DFT results

Crystal & Symmetry & System & Method & Remark & Result \\
\hline
GeMo$_2$Si$_5$V & No. 8 & - & DFT-LDA & - & mean density of states in a window of roughly ±0.2 eV centred on E$_F$ 0.347 states/eV per atom \\
AgAl$_3$ & No. 123 & - & DFT (PBE) & - & mean density of states in a window of roughly ±0.2 eV centred on E$_F$ 0.318 states/eV per atom; average Fermi velocity 11.02 10⁵ m/s \\
fluorite-type CoSi2 & Fm-3m & -1.5% uniaxial strain along [110] & DFT-LDA & - & mean density of states in a window of roughly ±0.2 eV centred on E$_F$ 0.330 states/eV per atom; average Fermi velocity 7.626 10⁵ m/s; strain energy 1.628 meV/atom; uniaxial stress (tension positive) -2.791 GPa \\
Ta2WMoP4 & Pmm2 & - & SCAN & - & mean density of states in a window of roughly ±0.2 eV centred on E$_F$ 0.428 states/eV per atom \\
D022 HfAl3 & I4/mmm & - & DFT-LDA & - & mean density of states in a window of roughly ±0.2 eV centred on E$_F$ 0.327 states/eV per atom; average Fermi velocity 6.331 10⁵ m/s \\
CoRuSi$_4$ & No. 166 & at 6 GPa & MS2 & - & mean density of states in a window of roughly ±0.2 eV centred on E$_F$ 0.332 states/eV per atom \\
φ-AgIn2 & I4/mcm & -0.8% biaxial strain in the (001) plane & DFT (PBE) & doubtful: the k-mesh, or the interpolation on it, may be too coarse & mean density of states in a window of roughly ±0.2 eV centred on E$_F$ 0.406 states/eV per atom; strain energy 0.758 meV/atom; mean biaxial stress (tension positive) -0.785 GPa \\
Ga$_5$PSb$_4$ & No. 123 & at 3 GPa & DFT-LDA & doubtful & mean density of states in a window of roughly ±0.2 eV centred on E$_F$ 0.434 states/eV per atom \\
S$_3$TeZr$_2$ & No. 156 & (0001)-plane biaxial strain: +3% & PBE+rVV10L & - & mean density of states in a window of roughly ±0.2 eV centred on E$_F$ 0.443 states/eV per atom \\
AlNi & No. 38 & relaxed from Pm & r2SCAN meta-GGA & - & mean density of states in a window of roughly ±0.2 eV centred on E$_F$ 0.493 states/eV per atom \\
HfS$_8$W & No. 89 & - & RPBE & - & mean density of states in a window of roughly ±0.2 eV centred on E$_F$ 0.313 states/eV per atom \\
PtSe$_4$Zr & No. 164 & - & DFT-LDA & - & mean density of states in a window of roughly ±0.2 eV centred on E$_F$ 0.189 states/eV per atom \\
rock-salt CTa & No. 225 & -3% uniaxial deformation along [111], cell otherwise fixed & DFT (PBEsol) & - & mean density of states in a window of roughly ±0.2 eV centred on E$_F$ 0.299 states/eV per atom; average Fermi velocity 9.745 10⁵ m/s; strain energy 18.28 meV/atom; uniaxial stress (tension positive) -18.30 GPa \\
alpha-Sn & No. 227 & at 3 GPa & DFT-LDA & doubtful & mean density of states in a window of roughly ±0.2 eV centred on E$_F$ 0.047 states/eV per atom \\
GaP$_2$Sb & No. 115 & - & revPBE & - & mean density of states in a window of roughly ±0.2 eV centred on E$_F$ 0.406 states/eV per atom; average Fermi velocity 4.855 10⁵ m/s \\
CoPd2Ni & P4/mmm & +1.5% biaxial strain in the (110) plane & DFT-LDA & - & mean density of states in a window of roughly ±0.2 eV centred on E$_F$ 1.638 states/eV per atom; electron spin polarization in an energy window around E$_F$ -79.03 %; max. atomic spin moment m$_s$ 1.942 μB \\
CGe$_4$HfSi$_4$ & No. 160 & - & AM05 & - & mean density of states in a window of roughly ±0.2 eV centred on E$_F$ 0.510 states/eV per atom \\
AlLaNbO$_6$Pb & No. 216 & - & r2SCAN+rVV10 & - & mean density of states in a window of roughly ±0.2 eV centred on E$_F$ 0.534 states/eV per atom \\
alpha-OSn & No. 129 & (001)-plane biaxial strain: -0.75% & LDA (VWN) & - & mean density of states in a window of roughly ±0.2 eV centred on E$_F$ 0.038 states/eV per atom \\
Co$_7$Mn & No. 35 & ε_[100] = +3%, uniaxial & r2SCAN meta-GGA & - & mean density of states in a window of roughly ±0.2 eV centred on E$_F$ 1.054 states/eV per atom; electron spin polarization in an energy window around E$_F$ -73.82 %; max. atomic spin moment m$_s$ 3.367 μB \\
CS$_2$Ti$_2$ & No. 139 & - & DFT-LDA & doubtful & mean density of states in a window of roughly ±0.2 eV centred on E$_F$ 0.282 states/eV per atom \\
rock-salt AsHo & - & (110)-plane biaxial strain: -3% & revTPSS & not the ground state; doubtful & mean density of states in a window of roughly ±0.2 eV centred on E$_F$ 1.012 states/eV per atom; electron spin polarization in an energy window around E$_F$ -79.49 % \\
AsIn$_2$Mg$_4$Sb & No. 123 & - & DFT (PBE) & doubtful & mean density of states in a window of roughly ±0.2 eV centred on E$_F$ 0.445 states/eV per atom \\
R8 Ge & No. 148 & - & DFT (PBE) & - & mean density of states in a window of roughly ±0.2 eV centred on E$_F$ 0.141 states/eV per atom; energy relative to the P63/mmc phase 132.8 meV/atom \\
MoW$_3$ & No. 10 & ε_[100] = +1.5%, uniaxial & WC & - & mean density of states in a window of roughly ±0.2 eV centred on E$_F$ 0.496 states/eV per atom \\
AlB$_2$ & No. 191 & (0001)-plane biaxial strain: -1.5% & DFT (PBEsol) & - & mean density of states in a window of roughly ±0.2 eV centred on E$_F$ 0.124 states/eV per atom; strain energy 8.679 meV/atom; mean biaxial stress (tension positive) -10.84 GPa \\
BiVO3 & R3m & - & DFT (PBEsol) & - & mean density of states in a window of roughly ±0.2 eV centred on E$_F$ 0.610 states/eV per atom; electron spin polarization in an energy window around E$_F$ 96.79 %; max. atomic spin moment m$_s$ 1.760 μB \\
MoSi2-type AlAu$_2$ & - & - & WC & - & mean density of states in a window of roughly ±0.2 eV centred on E$_F$ 0.239 states/eV per atom; average Fermi velocity 11.55 10⁵ m/s \\
orthorhombic NiGe & Pnma & - & r2SCAN meta-GGA & - & mean density of states in a window of roughly ±0.2 eV centred on E$_F$ 0.302 states/eV per atom \\
Hf3Zr & Pmm2 & +2.4% biaxial strain in the (010) plane, other dimensions held & DFT (PBEsol) & - & mean density of states in a window of roughly ±0.2 eV centred on E$_F$ 0.835 states/eV per atom; average Fermi velocity 3.372 10⁵ m/s; strain energy 18.86 meV/atom; mean biaxial stress (tension positive) 5.525 GPa \\
Ru & No. 229 & - & DFT (PBEsol) & - & mean density of states in a window of roughly ±0.2 eV centred on E$_F$ 1.893 states/eV per atom; average Fermi velocity 3.791 10⁵ m/s \\
O$_4$TiV & No. 119 & at 12 GPa & DFT (PBEsol) & - & mean density of states in a window of roughly ±0.2 eV centred on E$_F$ 0.437 states/eV per atom; electron spin polarization in an energy window around E$_F$ 81.40 %; max. atomic spin moment m$_s$ 0.606 μB \\